First-principles data

formula  case  method  remark  result
gas-phase dissociative ionization e⁻ + SiMe2(tBu) → SiMe2 + tBu⁺ + 2 e⁻  -  CCSD(T)//ωB97X-D3(BJ)  not checked against measurements  thermochemical onset at 0 K 9.12 eV
diffusion of the Si self-interstitial along the Σ3 (111)[1-10] symmetric tilt grain boundary in fluorite NiSi2  -  GGA-PBEsol  not checked against measurements; the defect's lowest form includes an antisite, and might come apart  segregation energy of the defect from the NiSi2 lattice interior (negative = trapped at the boundary) -3.66 eV
Rh(111) with adsorbed AlCl3 and no other surface species or termination layer  coverage 1.01 per nm², intact  r2SCAN+rVV10  this method missed its lab check; at best metastable, as a reacted form is lower in r2SCAN+rVV10  Ead referenced to 0.5 Al2Cl6 -1.79 eV
Si32P4O74 model of phosphosilicate glass with one phosphorus atom per eight silicon atoms  one H2 molecule, at one cell's lowest site, centred 2.97 Å from the nearest atom of the undisturbed glass, closest contact H to O 2.61 Å, at rest  r2SCAN+rVV10  the glass is a bond-switching model  net charge of the molecule from Bader analysis 0.00 e; bond length r of the molecule 0.746 Å; Δr_max of the host atoms 0.04 Å; glass strain energy 0.00 eV
O vacancy with added 2 H near the interface of Al2O3 on Si(001)  0.2 Å into the amorphous Al2O3 from interface 1, the upper (001) face of Si against Al2O3  HISS  one site in one model; not checked against measurements  total detachment energy of 2 H to free atoms at unchanged charge state 0 4.99 eV; binding energy (positive if bound) relative to 2 free H atoms (Fermi level at mid-gap of Si) 4.99 eV; binding energy (positive if bound) relative to 2 free H atoms (Fermi level at the CBM of Si) 4.99 eV
gaseous TaF⁺  quartet, cation of: tantalum monofluoride  r2SCAN-D4//ωB97X-D3(BJ)  the doublet is spin-contaminated, so the true gap may differ much  Eel(doublet) − Eel(quartet) 0.31 eV
gaseous AlH(NMe2)2  name: bis(dimethylamido)hydridoaluminium  r2SCAN-D4//ωB97X-D3(BJ)  not checked against measurements  adiabatic ionisation energy 7.37 eV
gas-phase reaction BH2(OiPr) → BH2(OH) + propene  -  transition-state theory on PBE0-D3(BJ)  not checked against measurements  log10 of the high-pressure-limit unimolecular rate constant k∞ in s⁻¹ at 200 °C -12.9; log10 of the high-pressure-limit unimolecular rate constant k∞ in s⁻¹ at 300 °C -8.1; log10 of the high-pressure-limit unimolecular rate constant k∞ in s⁻¹ at 400 °C -4.7